Calculated properties

Crystal & Space group & Functional & Result \\
\hline
Pd4ZnAl3 & R-3m & r²SCAN & n(Pd 4d) per atom summed over filled states 9.4; occupied Pd 4d band centre relative to EF -3.93 eV; n(Zn 3d) per atom summed over filled states 10; occupied Zn 3d band centre relative to EF -7.72 eV; n(Al 3p) per atom summed over filled states 2.3; occupied Al 3p band centre relative to EF -4.19 eV \\
Sr2Sn(OH)8 & P2_1/c & r²SCAN & n(H 1s) per atom summed over filled states 0.3; VBM-referenced center of mass of the occupied H 1s partial DOS -4.85 eV \\
Ce3IrI3 & I4_132 & r2SCAN+rVV10 & n(I 5p) per atom summed over filled states 5.2; occupied I 5p band centre relative to EF -4.52 eV \\
LaZrAl4 & F-43m & r²SCAN & n(Al 3p) per atom summed over filled states 2.2; occupied Al 3p band centre relative to EF -3.31 eV \\
Ti4Cr2In3C3 & C2/c & r²SCAN & n(In 5p) per atom summed over filled states 2.3; occupied In 5p band centre relative to EF -3.26 eV; n(C 2p) per atom summed over filled states 3.4; occupied C 2p band centre relative to EF -3.88 eV \\
NaTl2IrCl6 & Fm-3m & r2SCAN+rVV10 & n(Tl 6s) per atom summed over filled states 2.0; VBM-referenced center of mass of the occupied Tl 6s partial DOS -3.89 eV; n(Tl 6p) per atom summed over filled states 0.7; n(Ir 5d) per atom summed over filled states 7.4; VBM-referenced center of mass of the occupied Ir 5d partial DOS -2.27 eV; n(Cl 3p) per atom summed over filled states 5.4 \\
Pd15P2 & R-3 & r²SCAN & n(Pd 4d) per atom summed over filled states 9.3; occupied Pd 4d band centre relative to EF -2.68 eV; n(P 3p) per atom summed over filled states 3.1; occupied P 3p band centre relative to EF -6.00 eV \\
Ca2Au3GaAl4 & P-4m2 & r²SCAN & n(Au 5d) per atom summed over filled states 9.6; occupied Au 5d band centre relative to EF -5.57 eV; n(Ga 4s) per atom summed over filled states 1.1; occupied Ga 4s band centre relative to EF -6.70 eV; n(Ga 4p) per atom summed over filled states 2.6; occupied Ga 4p band centre relative to EF -3.38 eV \\
SrPd4Zn2Al & R-3m & r²SCAN & n(Pd 4d) per atom summed over filled states 9.5; occupied Pd 4d band centre relative to EF -3.33 eV; n(Zn 3d) per atom summed over filled states 10; occupied Zn 3d band centre relative to EF -7.36 eV; n(Al 3p) per atom summed over filled states 2.3; occupied Al 3p band centre relative to EF -4.14 eV \\
Sc3Pd4Ga2 & C2/m & r²SCAN & n(Sc 3d) per atom summed over filled states 1.7; occupied Sc 3d band centre relative to EF -2.37 eV; n(Pd 4d) per atom summed over filled states 9.3; occupied Pd 4d band centre relative to EF -3.69 eV; n(Ga 4s) per atom summed over filled states 1.3; occupied Ga 4s band centre relative to EF -6.76 eV \\
LiGeSbSe3 & P3m1 & r²SCAN & n(Se 4p) per atom summed over filled states 4.6; VBM-referenced center of mass of the occupied Se 4p partial DOS -2.91 eV \\
MgFe2AsO4 & C2/c & r2SCAN+U & n(Fe 3d) per atom summed over filled states 6.2; occupied Fe 3d band centre relative to EF -4.80 eV; n(As 4s) per atom summed over filled states 1.7; occupied As 4s band centre relative to EF -9.60 eV; n(As 4p) per atom summed over filled states 2.1; occupied As 4p band centre relative to EF -5.04 eV \\
ordered Zr0.75Ti0.25 & Cmcm & r²SCAN & n(Zr 4d) per atom summed over filled states 3.1; occupied Zr 4d band centre relative to EF -1.59 eV; n(Ti 3d) per atom summed over filled states 2.8; occupied Ti 3d band centre relative to EF -1.23 eV \\
PtRh2S4 & Fd-3m & r²SCAN & n(Pt 5d) per atom summed over filled states 8.6; occupied Pt 5d band centre relative to EF -3.45 eV; n(Rh 4d) per atom summed over filled states 7.9; occupied Rh 4d band centre relative to EF -3.00 eV; n(S 3p) per atom summed over filled states 4.3; occupied S 3p band centre relative to EF -4.58 eV \\
LaPt2Al4Si & P4/nmm & r²SCAN & n(Al 3p) per atom summed over filled states 2.1; occupied Al 3p band centre relative to EF -3.77 eV; n(Si 3p) per atom summed over filled states 3.0; occupied Si 3p band centre relative to EF -3.05 eV \\
CuAu4Zn2Sn & R-3m & r²SCAN & n(Cu 3d) per atom summed over filled states 9.8; occupied Cu 3d band centre relative to EF -2.72 eV; n(Au 5d) per atom summed over filled states 9.7; occupied Au 5d band centre relative to EF -5.02 eV; n(Zn 3d) per atom summed over filled states 10; occupied Zn 3d band centre relative to EF -7.89 eV \\
Ag3NpF8 & I4/mmm & r2SCAN+U & n(F 2p) per atom summed over filled states 5.6; occupied F 2p band centre relative to EF -3.84 eV \\
Fe2Ni6Cu & C2/m & r²SCAN & n(Fe 3d) per atom summed over filled states 6.6; occupied Fe 3d band centre relative to EF -3.49 eV; n(Ni 3d) per atom summed over filled states 8.8; occupied Ni 3d band centre relative to EF -2.26 eV; n(Cu 3d) per atom summed over filled states 9.7; occupied Cu 3d band centre relative to EF -3.26 eV \\
ordered Ba0.25Sr0.75ZrSe3 & Pm & r2SCAN+rVV10 & n(Ba 5p) per atom summed over filled states 6.0; VBM-referenced center of mass of the occupied Ba 5p partial DOS -12.98 eV; n(Zr 4d) per atom summed over filled states 2.6; n(Se 4p) per atom summed over filled states 4.9; VBM-referenced center of mass of the occupied Se 4p partial DOS -2.54 eV \\
Fe8Co2Ni & C2/m & r²SCAN & n(Fe 3d) per atom summed over filled states 6.7; occupied Fe 3d band centre relative to EF -2.75 eV; n(Co 3d) per atom summed over filled states 7.7; occupied Co 3d band centre relative to EF -2.89 eV; n(Ni 3d) per atom summed over filled states 8.7; occupied Ni 3d band centre relative to EF -3.08 eV \\
Ce3UO8 & R-3m & r2SCAN+U & n(Ce 5d) per atom summed over filled states 1.3; occupied Ce 5d band centre relative to EF -4.67 eV; n(Ce 4f) per atom summed over filled states 0.9; occupied Ce 4f band centre relative to EF -2.13 eV; n(U 6d) per atom summed over filled states 1.5; occupied U 6d band centre relative to EF -5.47 eV \\
C12H8Br2MnN4 & Pnnm & r2SCAN+rVV10 & n(H 1s) per atom summed over filled states 0.6; VBM-referenced center of mass of the occupied H 1s partial DOS -6.79 eV; n(Br 4p) per atom summed over filled states 5.6; VBM-referenced center of mass of the occupied Br 4p partial DOS -2.31 eV \\
Na4LaAc3Te8 & R-3m & r2SCAN+rVV10 & n(Te 5s) per atom summed over filled states 1.7; VBM-referenced center of mass of the occupied Te 5s partial DOS -9.67 eV; n(Te 5p) per atom summed over filled states 4.7; VBM-referenced center of mass of the occupied Te 5p partial DOS -1.29 eV \\
YRh2PtB & P4/mmm & r²SCAN & n(B 2p) per atom summed over filled states 2.5; occupied B 2p band centre relative to EF -5.20 eV \\